amorphous HfO$_2$ surface with an OH density of 6.7 nm⁻², bis(cyclopentadienyl)dihydridomolybdenum adsorbed, 1.19 nm² cell, gas at 10 Pa | transition-state theory on ωB97M-V//r²SCAN+rVV10 (remark: not checked against measurements; one patch of a glass that a learned potential made) | base-10 logarithm of the equilibrium fractional coverage of the intact adsorbate at 250 °C, without reactions: -0.1
clean TiN (100) facet, reaction Co(CO)3(NO) → O* + C3CoNO3* at a full inhibitor layer of butanethiol (bound by BuSH → C4H9S* + ½ H2; 5.6 per nm²), 1.78 nm² cell, gas at 10 Pa | transition-state theory on r²SCAN+rVV10 (remark: not checked against measurements; a higher saddle may lie on the way; an unconfirmed saddle; its electronic state is in doubt; the inhibitors move aside, over an unknown barrier; the reference layer relaxed to a lower form; with estimated vibrations) | Arrhenius activation energy of the reaction from the adsorbed state at 250 °C: 2.23 eV | lg(k/s⁻¹) for the reaction starting from the adsorbed state, 250 °C: -10.8